DFT results

r2SCAN meta-GGA run on Br1 I7 O2 W2 in #1 (remark: doubtful: it includes the strain energy of another functional's geometry) finished: WOBr4–WOI4 mixing energy (I4 endmembers as reference) = 0.692 meV atom⁻¹